Calculated properties

DFT-HSE06 predicts that an O vacancy plus H close to the interface between orthorhombic-phase Hf0.5Zr0.5O2(100) and amorphous Al2O3 (0.0 Å into the amorphous Al2O3 from interface 1) (remark: one site in one model; shallow levels aren't counted; the passivant doesn't stay bonded at the defect; its depth differs with its charge) has a most stable charge state for EF at the valence band maximum of orthorhombic Hf0.5Zr0.5O2 of 3 e and a most stable charge state for EF at the conduction band minimum of orthorhombic Hf0.5Zr0.5O2 of -1 e.
HISS gives a V_O carrying 2 extra H atoms near the amorphous SiO2/orthorhombic Hf0.5Zr0.5O2(100) interface (3.0 Å into the orthorhombic Hf0.5Zr0.5O2 from interface 1) (remark: one site in one model; shallow levels aren't counted; the passivant doesn't stay bonded at the defect; a nearby site is lower; a lower state of another sort isn't counted; its depth differs with its charge) a most stable charge state for EF at the valence band maximum of orthorhombic Hf0.5Zr0.5O2 of 4 e and a most stable charge state for EF at the conduction band minimum of orthorhombic Hf0.5Zr0.5O2 of -2 e.